Relaxed structures from a DFT study of B on Ge's site next to S on Ge's site in Ge (Fd-3m); at the measured lattice

They can include metastable forms, forms that only their symmetry keeps from distorting, and reference structures, such as a clean host or a free molecule. Many lattices were held, and may come from another functional. Learned potentials proposed many of the starting structures, and made any amorphous part.

A supercell with the defect (1 B, 62 Ge and 1 S atoms, charge +1), relaxed in r2SCAN:
64
Lattice="-11.3141 0.0001 0 -0.0001 11.3155 0 0 0 -11.3156" pbc="T T T"
Ge -4.908 0.734 -10.691
Ge -2.134 3.487 -10.691
Ge -10.563 0.666 -10.574
Ge -7.797 3.512 -10.618
Ge -10.597 6.334 -10.599
Ge -4.924 6.371 -10.607
Ge -7.738 9.181 -10.596
Ge -2.083 9.155 -10.569
Ge -6.342 2.115 -9.231
Ge -0.751 2.094 -9.226
Ge -9.185 4.93 -9.186
Ge -3.514 4.924 -9.224
Ge -0.662 7.746 -9.16
Ge -6.338 7.766 -9.18
Ge -9.154 10.561 -9.16
Ge -3.522 10.649 -9.227
Ge -7.763 0.719 -7.769
Ge -2.135 0.708 -7.766
Ge -10.618 3.509 -7.801
Ge -4.966 3.552 -7.807
Ge -2.125 6.344 -7.759
Ge -7.782 6.365 -7.779
Ge -4.924 9.192 -7.786
Ge -10.597 9.185 -7.748
Ge -3.56 2.145 -6.386
Ge -6.37 4.96 -6.373
Ge -6.345 10.611 -6.351
Ge -0.707 10.612 -6.365
Ge -9.224 2.11 -6.349
Ge -0.698 4.932 -6.346
Ge -9.185 7.772 -6.344
Ge -3.514 7.81 -6.338
Ge -7.81 3.557 -4.971
Ge -4.966 6.393 -4.966
Ge -10.691 0.731 -4.912
Ge -4.943 0.738 -4.941
Ge -2.157 3.53 -4.944
Ge -10.618 6.387 -4.923
Ge -7.797 9.202 -4.928
Ge -2.134 9.276 -4.902
Ge -6.383 2.151 -3.565
Ge -3.56 4.972 -3.558
Ge -9.225 4.935 -3.524
Ge -6.342 7.817 -3.528
Ge -0.751 7.812 -3.509
Ge -9.223 10.658 -3.526
Ge -0.898 2.013 -3.428
Ge -3.428 10.8 -3.439
B -2.439 1.018 -2.433
Ge -4.944 3.527 -2.153
Ge -7.766 0.72 -2.136
Ge -10.691 3.497 -2.146
Ge -7.763 6.355 -2.133
Ge -2.134 6.352 -2.122
Ge -10.563 9.16 -2.082
Ge -4.909 9.277 -2.148
Ge -3.429 2.025 -0.9
Ge -9.223 2.111 -0.757
Ge -6.345 4.937 -0.709
Ge -0.707 4.95 -0.71
Ge -9.154 7.747 -0.66
Ge -3.521 7.813 -0.747
Ge -6.363 10.616 -0.715
S -0.635 10.522 -0.621

A supercell with the defect (1 B, 62 Ge and 1 S atoms, charge +1), relaxed in HSE06:
64
Lattice="-11.3141 0.0001 0 -0.0001 11.3155 0 0 0 -11.3156" pbc="T T T"
Ge -4.908 0.734 -10.689
Ge -2.134 3.485 -10.687
Ge -10.567 0.666 -10.581
Ge -7.797 3.515 -10.615
Ge -10.6 6.336 -10.599
Ge -4.926 6.37 -10.608
Ge -7.737 9.181 -10.596
Ge -2.085 9.16 -10.574
Ge -6.342 2.116 -9.23
Ge -0.746 2.096 -9.224
Ge -9.185 4.935 -9.186
Ge -3.518 4.924 -9.224
Ge -6.338 7.767 -9.181
Ge -0.664 7.751 -9.165
Ge -9.158 10.559 -9.166
Ge -3.522 10.65 -9.225
Ge -7.769 0.719 -7.774
Ge -2.13 0.707 -7.766
Ge -10.617 3.513 -7.798
Ge -4.963 3.546 -7.803
Ge -2.13 6.349 -7.764
Ge -7.778 6.362 -7.777
Ge -10.6 9.185 -7.75
Ge -4.927 9.193 -7.785
Ge -9.223 2.113 -6.35
Ge -3.555 2.14 -6.384
Ge -0.704 4.936 -6.35
Ge -6.366 4.955 -6.369
Ge -6.351 10.611 -6.355
Ge -0.707 10.61 -6.364
Ge -9.185 7.772 -6.349
Ge -3.518 7.81 -6.338
Ge -7.806 3.551 -4.965
Ge -4.963 6.388 -4.961
Ge -10.689 0.73 -4.912
Ge -4.946 0.735 -4.944
Ge -2.154 3.529 -4.943
Ge -10.617 6.384 -4.928
Ge -7.797 9.2 -4.93
Ge -2.134 9.272 -4.9
Ge -6.379 2.147 -3.561
Ge -3.555 4.97 -3.554
Ge -9.223 4.936 -3.527
Ge -6.342 7.816 -3.53
Ge -0.746 7.81 -3.511
Ge -9.219 10.659 -3.528
Ge -0.892 2.014 -3.429
Ge -3.429 10.798 -3.442
B -2.437 1.018 -2.433
Ge -7.765 0.717 -2.131
Ge -10.689 3.498 -2.145
Ge -4.946 3.529 -2.149
Ge -7.77 6.359 -2.133
Ge -2.129 6.352 -2.121
Ge -10.566 9.166 -2.081
Ge -4.908 9.274 -2.148
Ge -3.43 2.028 -0.897
Ge -9.22 2.113 -0.758
Ge -6.351 4.941 -0.71
Ge -0.706 4.949 -0.709
Ge -9.159 7.752 -0.658
Ge -3.522 7.811 -0.748
Ge -6.359 10.614 -0.713
S -0.639 10.525 -0.624

A supercell with the defect (1 B, 62 Ge and 1 S atoms, charge +1), relaxed in PBEsol:
64
Lattice="-11.3141 0.0001 0 -0.0001 11.3155 0 0 0 -11.3156" pbc="T T T"
Ge -4.909 0.743 -10.693
Ge -2.134 3.482 -10.688
Ge -10.568 0.665 -10.584
Ge -7.802 3.518 -10.617
Ge -10.601 6.34 -10.603
Ge -4.925 6.369 -10.604
Ge -7.736 9.181 -10.596
Ge -2.089 9.166 -10.58
Ge -6.345 2.119 -9.232
Ge -0.75 2.092 -9.223
Ge -9.188 4.938 -9.187
Ge -3.513 4.922 -9.221
Ge -6.339 7.765 -9.18
Ge -0.667 7.755 -9.169
Ge -9.155 10.563 -9.166
Ge -3.527 10.653 -9.226
Ge -7.766 0.72 -7.773
Ge -2.133 0.704 -7.764
Ge -10.617 3.511 -7.803
Ge -4.965 3.547 -7.803
Ge -2.125 6.348 -7.763
Ge -7.78 6.362 -7.777
Ge -10.601 9.188 -7.754
Ge -4.926 9.189 -7.784
Ge -9.222 2.112 -6.351
Ge -3.557 2.137 -6.38
Ge -6.366 4.955 -6.368
Ge -9.188 7.773 -6.352
Ge -6.345 10.612 -6.353
Ge -0.706 10.61 -6.362
Ge -0.699 4.933 -6.347
Ge -3.514 7.807 -6.336
Ge -7.807 3.553 -4.967
Ge -4.964 6.389 -4.961
Ge -10.694 0.737 -4.912
Ge -4.94 0.73 -4.934
Ge -2.155 3.527 -4.942
Ge -10.617 6.388 -4.926
Ge -7.801 9.202 -4.934
Ge -2.134 9.273 -4.898
Ge -6.377 2.145 -3.559
Ge -3.557 4.966 -3.551
Ge -9.223 4.937 -3.525
Ge -6.345 7.818 -3.533
Ge -0.75 7.809 -3.507
Ge -9.222 10.663 -3.531
Ge -0.905 2.001 -3.416
Ge -3.412 10.803 -3.428
B -2.423 1 -2.415
Ge -10.694 3.497 -2.151
Ge -4.909 9.278 -2.157
Ge -7.767 0.717 -2.132
Ge -4.941 3.52 -2.144
Ge -2.132 6.349 -2.118
Ge -7.766 6.359 -2.134
Ge -10.568 9.17 -2.081
Ge -3.413 2.015 -0.903
Ge -9.223 2.116 -0.762
Ge -3.526 7.813 -0.751
Ge -6.345 4.94 -0.711
Ge -0.705 4.948 -0.708
Ge -9.156 7.753 -0.662
Ge -6.359 10.615 -0.714
S -0.651 10.539 -0.638

A supercell with the defect (1 B, 62 Ge and 1 S atoms, charge +1), relaxed in RPBE:
64
Lattice="-11.3141 0.0001 0 -0.0001 11.3155 0 0 0 -11.3156" pbc="T T T"
Ge -4.908 0.743 -10.693
Ge -2.136 3.483 -10.687
Ge -10.576 0.67 -10.593
Ge -7.802 3.517 -10.617
Ge -10.601 6.34 -10.602
Ge -4.925 6.37 -10.607
Ge -7.736 9.182 -10.597
Ge -2.092 9.172 -10.585
Ge -6.344 2.118 -9.231
Ge -0.75 2.094 -9.222
Ge -9.187 4.937 -9.187
Ge -3.515 4.922 -9.223
Ge -6.339 7.765 -9.18
Ge -0.668 7.758 -9.172
Ge -9.162 10.563 -9.173
Ge -3.53 10.654 -9.225
Ge -7.768 0.72 -7.776
Ge -2.132 0.704 -7.763
Ge -10.617 3.512 -7.803
Ge -4.963 3.546 -7.801
Ge -2.127 6.35 -7.764
Ge -7.779 6.362 -7.777
Ge -10.6 9.188 -7.754
Ge -4.926 9.191 -7.785
Ge -9.222 2.112 -6.351
Ge -3.555 2.137 -6.378
Ge -6.365 4.954 -6.368
Ge -9.187 7.772 -6.352
Ge -6.347 10.611 -6.353
Ge -0.706 10.608 -6.362
Ge -0.699 4.933 -6.347
Ge -3.515 7.808 -6.336
Ge -7.805 3.551 -4.965
Ge -4.963 6.387 -4.96
Ge -10.692 0.738 -4.913
Ge -4.936 0.725 -4.933
Ge -2.148 3.522 -4.936
Ge -10.617 6.388 -4.926
Ge -7.801 9.202 -4.932
Ge -2.136 9.272 -4.898
Ge -6.374 2.145 -3.559
Ge -3.555 4.964 -3.55
Ge -9.223 4.937 -3.525
Ge -6.344 7.817 -3.531
Ge -0.751 7.808 -3.509
Ge -9.221 10.665 -3.533
Ge -0.898 1.995 -3.409
Ge -3.408 10.799 -3.423
B -2.403 0.982 -2.397
Ge -10.692 3.498 -2.152
Ge -4.908 9.278 -2.157
Ge -7.764 0.717 -2.132
Ge -4.937 3.518 -2.139
Ge -2.131 6.349 -2.118
Ge -7.769 6.362 -2.134
Ge -10.576 9.179 -2.086
Ge -3.408 2.01 -0.899
Ge -9.221 2.117 -0.763
Ge -3.529 7.812 -0.752
Ge -6.347 4.939 -0.709
Ge -0.705 4.947 -0.706
Ge -9.162 7.759 -0.662
Ge -6.359 10.614 -0.712
S -0.678 10.562 -0.661
